Simulation summary

Compound; Symmetry; System; Method; M_tot per cell [μ_B]; Largest atomic spin magnetic moment [μ_B]
ilmenite-type ZnGeO3; R-3; Cu substitutional on Ge, 1 in 8; PBEsol; 1; 0.453
magnesium nickel oxide Mg5NiO6; C2/m; neutral O vacancy defect (site 2 of 2), 36-atom cell; TM; 6; 1.600